Computed values

We ran PW6B95-D3(BJ)//ωB97X-D3(BJ) on the gas-phase silylation reaction RuOF₄ + SiHCl₃ → RuO(SiCl₃)F₃ + HF (remark: not checked against measurements; a species has a lower, rearranged form) and found that its enthalpy change of the reaction at 298 K is -94.4 kJ mol⁻¹. We ran PW6B95-D3(BJ)//ωB97X-D3(BJ) on the gas-phase abstraction Ru(chd)(CO)3 + O → Ru(cyclo[CH2CHCHCHCHCH])(CO)3 + OH (chd: 1,3-cyclohexadiene) (remark: the same calculation in ωB97M-V missed its lab check on transition metals' reaction enthalpies) and found that its enthalpy change of the reaction at 298 K is -71.1 kJ mol⁻¹. We ran r2SCAN-D4//ωB97X-D3(BJ) on the abstraction Zn(C₂H₅)₂(g) + CH₃(g) → Zn(C₂H₄)(C₂H₅)(g) + CH₄(g) and found that its enthalpy change of the reaction at 298 K is -52.2 kJ mol⁻¹. We ran ωB97M-V//ωB97X-D3(BJ) on the gas-phase oxygen transfer Pt(acac)2 + N2O → PtO(acac)2 + N2 (acac: acetylacetonate) (remark: this method missed its lab check on transition metals' reaction enthalpies) and found that its enthalpy change of the reaction at 298 K is 75.8 kJ mol⁻¹, its ΔrG(100 °C, 1 bar) is 73.3 kJ mol⁻¹, its ΔrG(200 °C, 1 bar) is 72.7 kJ mol⁻¹, its ΔrG(300 °C, 1 bar) is 72.0 kJ mol⁻¹ and its ΔrG(400 °C, 1 bar) is 71.3 kJ mol⁻¹. When the homogeneous gas-phase protolytic reaction between HfI₄ and PH₃ producing Hf(PH₂)I₃ and HI is calculated with PBE0-D3(BJ)//ωB97X-D3(BJ) (remark: the same calculation in ωB97M-V missed its lab check on transition metals' reaction enthalpies), the enthalpy change of the reaction at 298 K is 126.1 kJ mol⁻¹. When the gas-phase reaction HfCp2Cl2 + cyclo[CH2SiH2CH2SiH2] → Hf(CH2SiH2CH2SiH2(cyclo[CHCHCHCHCH]))CpCl2 (second reactant: a molecular model of a carbosilane ring of two Si; surface modeled: a low-k organosilicate) is calculated with ωB97M-V//ωB97X-D3(BJ) (remark: not checked against measurements), the enthalpy change of the reaction at 298 K is 44.7 kJ mol⁻¹, the ΔrG(100 °C, 1 bar) is 103.4 kJ mol⁻¹, the ΔrG(200 °C, 1 bar) is 120.9 kJ mol⁻¹, the ΔrG(300 °C, 1 bar) is 138.5 kJ mol⁻¹ and the ΔrG(400 °C, 1 bar) is 156.1 kJ mol⁻¹. We ran ωB97M-V//ωB97X-D3(BJ) on the bimolecular oxidative-addition reaction between RuCl₂(CO)₂(g) and CH₄(g) producing RuH(CH₃)Cl₂(CO)₂(g) (remark: this method missed its lab check on transition metals' reaction enthalpies; a species has a lower, rearranged form) and found that its enthalpy change of the reaction at 298 K is 78.3 kJ mol⁻¹, its ΔrG(100 °C, 1 bar) is 128.7 kJ mol⁻¹, its ΔrG(200 °C, 1 bar) is 142.1 kJ mol⁻¹, its ΔrG(300 °C, 1 bar) is 155.3 kJ mol⁻¹ and its ΔrG(400 °C, 1 bar) is 168.1 kJ mol⁻¹. When the gas-phase reaction Zn(C2H5)2 → ZnH(C2H5) + C2H4 is calculated with ωB97M-V//PBE0-D3(BJ) (remark: this method missed its lab check), the reaction enthalpy ΔrH at T = 298 K is 99.5 kJ mol⁻¹. When the gas-phase insertion ScCp2Cl + SiH2 → Sc(SiH2Cl)Cp2 is calculated with ωB97M-V//ωB97X-D3(BJ) (remark: this method missed its lab check on transition metals' reaction enthalpies; the bond is only partly broken in the product), the enthalpy change of the reaction at 298 K is -163.0 kJ mol⁻¹, the ΔrG(100 °C, 1 bar) is -99.4 kJ mol⁻¹, the ΔrG(200 °C, 1 bar) is -82.3 kJ mol⁻¹, the ΔrG(300 °C, 1 bar) is -65.4 kJ mol⁻¹ and the ΔrG(400 °C, 1 bar) is -48.6 kJ mol⁻¹. We ran r2SCAN-D4//ωB97X-D3(BJ) on the gas-phase ligand exchange MoH2(EtCp)2 + SiH3N(CH3)2 → MoH(N(CH3)2)(EtCp)2 + SiH4 (remark: not checked against measurements) and found that its enthalpy change of the reaction at 298 K is 69.6 kJ mol⁻¹. We ran CCSD(T)//ωB97X-D3(BJ) on the gas-phase ligand-exchange reaction Al(CH₃)₂Cl + SiH(CH₃)₃ → AlH(CH₃)Cl + Si(CH₃)₄ (remark: not checked against measurements) and found that its enthalpy change of the reaction at 298 K is 1.8 kJ mol⁻¹. We ran r2SCAN-D4//ωB97X-D3(BJ) on the gas-phase ligand exchange Ir(EtCp)(CO)2 + Al(CH3)3 → Ir(CH3)(CO)2 + Al(EtCp)(CH3)2 (remark: not checked against measurements) and found that its enthalpy change of the reaction at 298 K is 156.7 kJ mol⁻¹. We ran r2SCAN-D4//ωB97X-D3(BJ) on the gas-phase protolysis SiCl2(CH3)2 + HCl → SiCl3CH3 + CH4 and found that its enthalpy change of the reaction at 298 K is -88.8 kJ mol⁻¹. When the gas-phase ligand-exchange reaction Ti(CH₃)Cl₃ + Al(C₂H₅)₃ → Ti(C₂H₅)Cl₃ + Al(C₂H₅)₂(CH₃) is calculated with ωB97M-V//ωB97X-D3(BJ) (remark: not checked against measurements), the enthalpy change of the reaction at 298 K is -13.9 kJ mol⁻¹, the ΔrG(100 °C, 1 bar) is -21.3 kJ mol⁻¹, the ΔrG(200 °C, 1 bar) is -23.0 kJ mol⁻¹, the ΔrG(300 °C, 1 bar) is -24.7 kJ mol⁻¹ and the ΔrG(400 °C, 1 bar) is -26.3 kJ mol⁻¹. We ran PW6B95-D3(BJ)//ωB97X-D3(BJ) on the homogeneous gas-phase protolytic reaction between Hf(OH)I₃ and H₂O producing Hf(OH)₂I₂ and HI (remark: the same calculation in ωB97M-V missed its lab check on transition metals' reaction enthalpies) and found that its enthalpy change of the reaction at 298 K is 7.0 kJ mol⁻¹. When the bimolecular oxidative-addition reaction between RhH(PF₃)₃(g) and CH₄(g) producing RhH₂(CH₃)(PF₃)₃(g) is calculated with PW6B95-D3(BJ)//ωB97X-D3(BJ) (remark: the same calculation in ωB97M-V missed its lab check on transition metals' reaction enthalpies), the enthalpy change of the reaction at 298 K is 61.3 kJ mol⁻¹. We ran ωB97M-V//ωB97X-D3(BJ) on the gas-phase ligand-exchange reaction NbHF₄ + SiH₄ → NbH₂F₃ + SiH₃F (remark: not checked against measurements) and found that its enthalpy change of the reaction at 298 K is 48.8 kJ mol⁻¹, its ΔrG(100 °C, 1 bar) is 43.6 kJ mol⁻¹, its ΔrG(200 °C, 1 bar) is 42.3 kJ mol⁻¹, its ΔrG(300 °C, 1 bar) is 41.1 kJ mol⁻¹ and its ΔrG(400 °C, 1 bar) is 39.9 kJ mol⁻¹. When the gas-phase abstraction Rh(cod)Cp + F → Rh(cyclo[CH2CH2CHCHCH2CHCHCH])Cp + HF (cod: 1,5-cyclooctadiene) is calculated with ωB97M-V//ωB97X-D3(BJ) (remark: this method missed its lab check on transition metals' reaction enthalpies), the enthalpy change of the reaction at 298 K is -189.5 kJ mol⁻¹, the ΔrG(100 °C, 1 bar) is -199.2 kJ mol⁻¹, the ΔrG(200 °C, 1 bar) is -202.1 kJ mol⁻¹, the ΔrG(300 °C, 1 bar) is -205.1 kJ mol⁻¹ and the ΔrG(400 °C, 1 bar) is -208.1 kJ mol⁻¹. We ran PBE0-D3(BJ)//ωB97X-D3(BJ) on the gas-phase protolysis ScCp2Cl + HI → ScCpClI + CpH (remark: the same calculation in ωB97M-V missed its lab check on transition metals' reaction enthalpies) and found that its enthalpy change of the reaction at 298 K is 4.8 kJ mol⁻¹. We ran PBE0-D3(BJ)//ωB97X-D3(BJ) on the homogeneous gas-phase protolytic reaction between Ta(CH₃)(NH₂)₂Cl₂ and NH₃ producing Ta(NH₂)₃Cl₂ and CH₄ (remark: the same calculation in ωB97M-V missed its lab check on transition metals' reaction enthalpies) and found that its enthalpy change of the reaction at 298 K is -104.4 kJ mol⁻¹. We ran PW6B95-D3(BJ)//ωB97X-D3(BJ) on the gas-phase oxidative addition Cu(acac) + N2H4 → Cu(acac)(NH2)2 (acac: acetylacetonate) (remark: the same calculation in ωB97M-V missed its lab check on transition metals' reaction enthalpies) and found that its enthalpy change of the reaction at 298 K is -37.2 kJ mol⁻¹. When the bimolecular oxidative-addition reaction between IrCl(CO)₂(g) and CH₃CH₂I(g) producing Ir(C₂H₅)ClI(CO)₂(g) is calculated with ωB97M-V//ωB97X-D3(BJ) (remark: this method missed its lab check on transition metals' reaction enthalpies), the enthalpy change of the reaction at 298 K is -119.5 kJ mol⁻¹, the ΔrG(100 °C, 1 bar) is -53.1 kJ mol⁻¹, the ΔrG(200 °C, 1 bar) is -34.8 kJ mol⁻¹, the ΔrG(300 °C, 1 bar) is -16.6 kJ mol⁻¹ and the ΔrG(400 °C, 1 bar) is 1.5 kJ mol⁻¹. We ran PBE0-D3(BJ)//ωB97X-D3(BJ) on the gas-phase protolysis SiH2I2 + CH3CH(CH3)OH → SiH2IOCH(CH3)2 + HI and found that its enthalpy change of the reaction at 298 K is -19.8 kJ mol⁻¹. We ran PW6B95-D3(BJ)//ωB97X-D3(BJ) on the gas-phase reaction between WO₂Cl₂ and HF yielding the addition product WO(OH)Cl₂F (remark: not checked against measurements) and found that its enthalpy change of the reaction at 298 K is -62.5 kJ mol⁻¹. When the homogeneous gas-phase protolytic reaction between Al(CH₃)(OH)₂ and H₂O producing Al(OH)₃ and CH₄ is calculated with CCSD(T)//ωB97X-D3(BJ), the enthalpy change of the reaction at 298 K is -133.5 kJ mol⁻¹. When the homogeneous gas-phase protolytic reaction between SiH₂Cl₂ and PH₃ producing PH₂SiH₂Cl and HCl is calculated with ωB97M-V//ωB97X-D3(BJ), the enthalpy change of the reaction at 298 K is 75.4 kJ mol⁻¹, the ΔrG(100 °C, 1 bar) is 75.0 kJ mol⁻¹, the ΔrG(200 °C, 1 bar) is 74.6 kJ mol⁻¹, the ΔrG(300 °C, 1 bar) is 74.0 kJ mol⁻¹ and the ΔrG(400 °C, 1 bar) is 73.3 kJ mol⁻¹. When the gas-phase abstraction Mo(PhMe)2 + CH3 → Mo(cyclo[C(CH2)CHCHCHCHCH])(PhMe) + CH4 is calculated with PW6B95-D3(BJ)//ωB97X-D3(BJ) (remark: the same calculation in ωB97M-V missed its lab check on transition metals' reaction enthalpies), the enthalpy change of the reaction at 298 K is -68.1 kJ mol⁻¹. When the gas-phase ligand exchange MoO2F2 + BCl3 → MoO2ClF + BCl2F is calculated with r2SCAN-D4//ωB97X-D3(BJ) (remark: not checked against measurements), the enthalpy change of the reaction at 298 K is -59.1 kJ mol⁻¹. We ran PBE0-D3(BJ)//ωB97X-D3(BJ) on the gas-phase oxidative addition Rh(hfac)(CO)2 + N2H4 → Rh(hfac)(NH2)2(CO)2 (hfac: hexafluoroacetylacetonate) (remark: the same calculation in ωB97M-V missed its lab check on transition metals' reaction enthalpies; a species has a lower, rearranged form) and found that its enthalpy change of the reaction at 298 K is 34.5 kJ mol⁻¹. We ran ωB97M-V//ωB97X-D3(BJ) on the gas-phase silylation Cu(dmap)2 + SiHCl3 → Cu(SiCl3)(dmap) + Hdmap (Hdmap: 1-dimethylamino-2-propanol, dmap: 1-dimethylamino-2-propoxide) (remark: not checked against measurements) and found that its enthalpy change of the reaction at 298 K is 80.0 kJ mol⁻¹, its ΔrG(100 °C, 1 bar) is 65.1 kJ mol⁻¹, its ΔrG(200 °C, 1 bar) is 61.7 kJ mol⁻¹, its ΔrG(300 °C, 1 bar) is 58.6 kJ mol⁻¹ and its ΔrG(400 °C, 1 bar) is 55.5 kJ mol⁻¹. We ran PBE0-D3(BJ)//ωB97X-D3(BJ) on the gas-phase protolysis MoI4 + (CH3)3CNH2 → Mo((CH3)3CNH)I3 + HI (remark: the same calculation in ωB97M-V missed its lab check on transition metals' reaction enthalpies) and found that its enthalpy change of the reaction at 298 K is 22.1 kJ mol⁻¹. We ran ωB97M-V//ωB97X-D3(BJ) on the gas-phase silylation reaction HfCl₄ + Si₂Cl₆ → Hf(SiCl₃)Cl₃ + SiCl₄ (remark: not checked against measurements; an atom bridges the metal and another atom in the product) and found that its enthalpy change of the reaction at 298 K is 98.2 kJ mol⁻¹, its ΔrG(100 °C, 1 bar) is 93.9 kJ mol⁻¹, its ΔrG(200 °C, 1 bar) is 92.6 kJ mol⁻¹, its ΔrG(300 °C, 1 bar) is 91.1 kJ mol⁻¹ and its ΔrG(400 °C, 1 bar) is 89.7 kJ mol⁻¹.